[r2SCAN+rVV10] CaMgSi2O6 in non-crystalline form, reaction Ca-O + H2O → Ca-OH + H-O of one molecule with one Ca-O bond, at one 2.56 Å bond picked as typical, with the attacked Ca bonded to 7 O, and the leaving O to 1 Si, 1 Mg and 2 Ca at angles of 92°, 93° and 96° to the bond, in the product (remark: a learned potential made the glass; other bonds change too; the molecule falls apart with no barrier): distance from the attacked Ca to the leaving O = 3.73 Å, distance from the attacked Ca to the molecule's O = 2.26 Å, distance from the molecule's O to the transferred H = 3.37 Å, distance from the leaving O to the transferred H = 0.99 Å